## ordered Mg0.5Hg0.5Se (space group P3m1, #156), (10-10) facet, MgSe-terminated, with HgSe beneath and, on the other side, HgSe-terminated, with MgSe beneath
r²SCAN+rVV10 results
mean surface energy: 0.41 J/m²
mean tensile surface stress averaged over directions: 0.2 N/m

## Al1 C4 Li1 N8 Sr2 (space group C2/c, #15), (1 1 -1) facet, terminated by 2 Sr, with N beneath, from the bulk band edges
DFT-HSE06 results
electron affinity: 0.8 eV

## Ba1 Hf1 O8 V2 (space group P-3m1, #164), (10-12) facet, O-terminated, with O beneath
DFT-r2SCAN results
surface energy: 0.6 J/m²

## Ag3 B1 O3 (space group R-3c, #167), F incorporated on the O sublattice (F(O))
r²SCAN with HSE06 band edges results
transition level above valence band (+1/-1): 1.93 eV
transition level below conduction band (+1/-1): 0.28 eV

## CdZn4S5 (space group P3m1), Zn vacancy, site 1b at 1/3 2/3 0.1, in the growth that favours it most
r²SCAN with HSE06 band edges results
remark: further charges may be stable
formation energy with Fermi level in mid gap: 1.06 eV

## O4 Pb1 Sr2 (space group Pbam, #55), (1 0 1) facet, O-terminated, with O beneath, from the bulk band edges
DFT-r2SCAN results
electron affinity: 2.9 eV

## Ag1 Bi1 O2 (space group P21/m, #11)
r²SCAN+rVV10 results
exfoliation energy: 27.2 meV/Å²
exfoliation energy: 80 meV/atom
layer ionisation energy: 5.02 eV

## orthorhombic Sc2Mo3O12, N incorporated on the O sublattice (N(O)), Wyckoff position 8d at (0.03, 0.32, 0.42)
r²SCAN with HSE06 band edges results
unpaired electrons (charge +3): 0.00
unpaired electrons (charge +2): 1
unpaired electrons (charge +1): 0.00
unpaired electrons (charge 0): 1
unpaired electrons (charge -1): 0.00

## Al2 Ga1 N3 (space group Cc, #9), interstitial Al (Al(i))
r²SCAN with HSE06 band edges results
emission width at 300 K (hole capture at charge +1): 0.63 eV

## eta-Cu2In, (11-23) facet, terminated by a half layer of CuIn, with Cu beneath
DFT-r2SCAN results
tensile surface stress averaged over directions: 2.6 N/m

## PtGeSeS2 (space group C2/m), (20-1) surface, ending in Se over Pt, from the bulk band edges
DFT-HSE06 results
electron affinity: 4.3 eV

## Ba2 S4 Si1 (space group Pnma, #62), (1 0 1) facet, terminated by 2 S, with Ba and S beneath, from the bulk band edges
DFT-HSE06 results
electron affinity: 1.5 eV

## S2 Sb2 Se1 (space group R-3m, #166)
r²SCAN+rVV10 results
exfoliation energy: 17.9 meV/Å²
exfoliation energy: 48 meV/atom
layer ionisation energy: 6.00 eV

## La1 O9 Sb3 (space group Cmcm, #63), F incorporated on the O sublattice (F(O)), 8f site at (0, 0.16, 0.62), most favorable growth conditions for the defect
r²SCAN with HSE06 band edges results
remark: further charges may be stable
formation energy with Fermi level at valence band top (charge +1): -1.60 eV
formation energy with Fermi level at valence band top (charge -1): 4.94 eV

## CuAlTe2 (space group I-42d), Al on Cu's site, in the growth that favours it most
r²SCAN+rVV10 with HSE06 band edges results
remark: further charges may be stable
formation energy with Fermi level in mid gap: 2.16 eV

## ZnSi(As0.25P0.75)2 (space group I-42d, #122), random substitutional alloy
DFT-HSE06 results
theoretical band gap: 1.9 eV

## Sb1 Se3 Si1 (space group R-3, #148), paired Sb-on-Si and Si-on-Sb antisites, charge: 0
r²SCAN+rVV10 results
energy to exchange two nearby atoms: 1.71 eV

## F1 Fe1 O3 Te1 (space group P21/c, #14), (0 0 1) facet, O-terminated, with Te beneath, from the bulk band edges
DFT-HSE06 results
electron affinity: 2.8 eV

## B6 Ca1 O18 Sn1 Sr6 (space group R-3, #148), (10-11) facet, O-terminated, with B beneath, from the bulk band edges
DFT-HSE06 results
electron affinity: 1.7 eV

## Ag2 Ba1 S3 Se1 Sn1 (space group P1, #1), Sn vacancy (V(Sn))
r²SCAN+rVV10 with HSE06 band edges results
remark: further charges may be stable
unpaired electrons (charge -1): 1
unpaired electrons (charge -2): 0.00

## Pd2 Zr1 (space group I4/mmm, #139), (1 1 0) facet, Pd2 Zr1-terminated, with Pd2 Zr1 beneath
DFT-r2SCAN results
outer atoms move out from slab middle (Pd): -0.11 Å
outer atoms move out from slab middle (Zr): -0.06 Å

## Hf5 Ni1 Sn3 (space group P63/mcm, #193), (0001) facet, Hf3Sn3-terminated, with Hf2Ni beneath and, on the other side, Hf2Ni-terminated, with Hf3Sn3 beneath
DFT-r2SCAN results
mean surface energy: 1.64 J/m²
mean tensile surface stress averaged over directions: 1.2 N/m

## Ag2SnSe2S (space group Cmc21), Sn on Ag's site
r²SCAN+rVV10 with HSE06 band edges results
remark: further charges may be stable
transition level above valence band (+2/+1): 0.01 eV
transition level below conduction band (+2/+1): 0.80 eV
transition level above valence band (+1/0): 0.80 eV
transition level below conduction band (+1/0): 0.01 eV

## HfTi2N (space group Cmmm), (010) surface, ending in Ti over HfN
DFT-r2SCAN results
tensile surface stress averaged over directions: 1.0 N/m

## B6 Ta1 V4 (space group Cmmm, #65), (1 3 1) facet, B-terminated, with VB2 beneath
DFT-r2SCAN results
outer atoms move out from slab middle (B): -0.04 Å

## Ag1 Cu1 O4 Y2 (space group P-6m2, #187), (10-11) facet, terminated by a half layer of Y, with O beneath, from the bulk band edges
DFT-HSE06 results
electron affinity: 0.4 eV

## Cr2 O8 Tl3 (space group R-3m, #166)
r²SCAN+rVV10 results
nearest neighbours (Cr–O): 1.61 Å
nearest neighbours (Tl–O): 2.51 Å

## CrNiP (space group Pnma), dilute Co solute
DFT-r2SCAN results
remark: it replaces Ni; with a chemical potential of -0.69 eV for the replaced atom
heat of solution from its element: -0.45 eV

## α-Al2O3, vacancy–Si defect pair (V(Al)–Si(Al))
DFT-HSE06 results
remark: Si_Al–v_Al(+3) can rearrange into a lower defect; the host may rearrange around Si_Al–v_Al(+3); Si_Al–v_Al can rearrange into a lower defect; v_Al(+3) can rearrange into a lower defect; the host may rearrange around v_Al(+3); v_Al can rearrange into a lower defect
binding energy (positive if they attract) (Fermi level at the valence band's top): -0.43 eV

## O22 Sn5 W8 (space group P63/m, #176), O vacancy (V(O)), on the 2a site, fractional coordinates 0, 0, 0.25
DD-RSH-CAM results
transition level above valence band (+2/+1): 1.25 eV
transition level below conduction band (+2/+1): 1.42 eV
transition level above valence band (+1/0): 1.61 eV
transition level below conduction band (+1/0): 1.06 eV

## B4 Rh5 (space group P63/mmc, #194), (10-10) facet, terminated by a half layer of Rh, with Rh3B4 beneath
DFT-r2SCAN results
tensile surface stress averaged over directions: 4.6 N/m

## Al2 O7 Si2 (space group C2/c, #15), (1 1 0) facet, terminated by O (out of SiO), with Si (out of SiO) and O beneath
DFT-r2SCAN results
theoretical gap at face: 4.48 eV